DFT results

r2SCAN+rVV10 predicts that Y4ScSb5 (I4/m) has a Sc–Sb nearest-neighbor distance of 2.98 Å and an Y–Sb nearest-neighbor distance of 3.06 Å. r2SCAN+U gives Li2CeMoF8 (P-1) a Li–F nearest-neighbor distance of 1.94 Å, a Mo–F nearest-neighbor distance of 2.06 Å and a Ce–F nearest-neighbor distance of 2.30 Å. DFT-r2SCAN predicts that Cs2Pu(PO4)2 (P-3m1) has a P–O nearest-neighbor distance of 1.51 Å, a Pu–O nearest-neighbor distance of 2.23 Å and a Cs–O nearest-neighbor distance of 2.95 Å. DFT-r2SCAN gives La2Ni3Zn5 (P-4m2) a closest Ni–Ni contact distance of 2.45 Å, a Ni–Zn nearest-neighbor distance of 2.45 Å, a closest Zn–Zn contact distance of 2.57 Å and a La–Ni nearest-neighbor distance of 3.01 Å. r2SCAN+rVV10 predicts that MgZn3Te4 (I-42m) has a Zn–Te nearest-neighbor distance of 2.64 Å and a Mg–Te nearest-neighbor distance of 2.76 Å. DFT-r2SCAN predicts that PrMg12 (I4/mmm) has a closest Mg–Mg contact distance of 2.95 Å and a Pr–Mg nearest-neighbor distance of 3.62 Å. DFT-r2SCAN predicts that Mg4AgGa5 (P4/mmm) has an Ag–Ga nearest-neighbor distance of 2.86 Å and a Mg–Ga nearest-neighbor distance of 2.94 Å. DFT-r2SCAN gives Ni2PdCu5 (C2/m) a Ni–Cu nearest-neighbor distance of 2.47 Å, a closest Cu–Cu contact distance of 2.50 Å and a Pd–Cu nearest-neighbor distance of 2.55 Å. DFT-r2SCAN predicts that MoPt2Au (P4/mmm) has a Mo–Pt nearest-neighbor distance of 2.72 Å and a closest Au–Au contact distance of 2.80 Å. DFT-r2SCAN predicts that ZrIr6Zn5 (Cmmm) has an Ir–Zn nearest-neighbor distance of 2.57 Å and a Zr–Ir nearest-neighbor distance of 2.70 Å. r2SCAN+U gives LaMn3Ga4O12 (Im-3) a Mn–O nearest-neighbor distance of 1.93 Å, a Ga–O nearest-neighbor distance of 1.98 Å and a La–O nearest-neighbor distance of 2.64 Å. r2SCAN+rVV10 gives Cs2PaUSe4 (P2/m) a Pa–Se nearest-neighbor distance of 2.91 Å, a U–Se nearest-neighbor distance of 2.95 Å and a Cs–Se nearest-neighbor distance of 3.55 Å. DFT-r2SCAN predicts that Ca8PdGa2 (C2/m) has a Ca–Ga nearest-neighbor distance of 3.05 Å and a Ca–Pd nearest-neighbor distance of 3.09 Å. DFT-r2SCAN predicts that BaSrGa2Si2 (P6_3/mmc) has a Ga–Si nearest-neighbor distance of 2.43 Å, a Sr–Ga nearest-neighbor distance of 3.36 Å and a Ba–Si nearest-neighbor distance of 3.52 Å. r2SCAN+rVV10 predicts that Ba(OH)Cl·4H2O (P-1) has an O–H nearest-neighbor distance of 0.97 Å, a H–Cl nearest-neighbor distance of 2.21 Å and a Ba–O nearest-neighbor distance of 2.74 Å. DFT-r2SCAN predicts that Ca3Ag4Ga2 (C2/m) has an Ag–Ga nearest-neighbor distance of 2.62 Å and a Ca–Ag nearest-neighbor distance of 3.11 Å. r2SCAN+rVV10 predicts that Tl3PmSb2S6 (C2/m) has a Sb–S nearest-neighbor distance of 2.75 Å, a Pm–S nearest-neighbor distance of 2.81 Å and a Tl–S nearest-neighbor distance of 3.17 Å. DFT-r2SCAN predicts that Na6PdP2 (R-3m) has a Pd–P nearest-neighbor distance of 2.40 Å, a Na–P nearest-neighbor distance of 2.85 Å and a closest Na–Na contact distance of 2.93 Å. r2SCAN+rVV10 predicts that GaHf4Se8 (R-3m) has a Hf–Se nearest-neighbor distance of 2.67 Å and a Ga–Se nearest-neighbor distance of 2.86 Å. DFT-r2SCAN predicts that Ca2CoGe2 (C2/m) has a Co–Ge nearest-neighbor distance of 2.41 Å and a Ca–Ge nearest-neighbor distance of 2.98 Å. DFT-r2SCAN gives La2Ni4AuSb3 (P-4m2) a Ni–Sb nearest-neighbor distance of 2.50 Å, a Ni–Au nearest-neighbor distance of 2.54 Å and a La–Ni nearest-neighbor distance of 3.28 Å. DFT-r2SCAN predicts that V8N (P4_2/mnm) has a V–N nearest-neighbor distance of 1.93 Å and a closest V–V contact distance of 2.49 Å. r2SCAN+rVV10 gives CuC3N2H4Cl3 (P-1) a N–H nearest-neighbor distance of 1.03 Å, a C–H nearest-neighbor distance of 1.08 Å, a closest C–C contact distance of 1.40 Å, a H–Cl nearest-neighbor distance of 2.08 Å and a Cu–Cl nearest-neighbor distance of 2.25 Å. r2SCAN+rVV10 gives ZnInGaTe3S (P1) a Ga–S nearest-neighbor distance of 2.31 Å, a Zn–S nearest-neighbor distance of 2.35 Å, an In–S nearest-neighbor distance of 2.52 Å and a Ga–Te nearest-neighbor distance of 2.62 Å. DFT-r2SCAN predicts that Ti4V2Al3N3 (C2/c) has a V–N nearest-neighbor distance of 2.02 Å, a Ti–N nearest-neighbor distance of 2.06 Å and a V–Al nearest-neighbor distance of 2.75 Å. DFT-r2SCAN predicts that RhGa2 (Pnma) has a Rh–Ga nearest-neighbor distance of 2.53 Å. DFT-r2SCAN predicts that Nb6Zn6N (Fd-3m) has a Nb–N nearest-neighbor distance of 2.19 Å and a closest Zn–Zn contact distance of 2.48 Å. DFT-r2SCAN gives Li3PmTb2Se6 (C2/m) a Li–Se nearest-neighbor distance of 2.81 Å, a Tb–Se nearest-neighbor distance of 2.87 Å and a Pm–Se nearest-neighbor distance of 2.92 Å. DFT-r2SCAN predicts that K(O2)4 (P1) has a closest O–O contact distance of 1.21 Å and a K–O nearest-neighbor distance of 2.72 Å. DFT-r2SCAN gives K2SrCu(NO2)6 (Fmmm) a N–O nearest-neighbor distance of 1.24 Å, a Cu–N nearest-neighbor distance of 2.03 Å, a Sr–O nearest-neighbor distance of 2.69 Å and a K–O nearest-neighbor distance of 3.02 Å. DFT-r2SCAN gives La2IrGa10 (I4/mmm) a closest Ga–Ga contact distance of 2.44 Å, an Ir–Ga nearest-neighbor distance of 2.55 Å and a La–Ga nearest-neighbor distance of 3.24 Å. DFT-r2SCAN predicts that AuO (I4_1/a) has an Au–O nearest-neighbor distance of 2.02 Å.